PtTiSnSe₆ in R3, #146; rSCAN (remark: doubtful: it includes the strain energy of another functional's geometry); ΔH_mix relative to SnPt₂Se₆ (R-3) and SnTi₂Se₆ (R-3): 40.21 meV/atom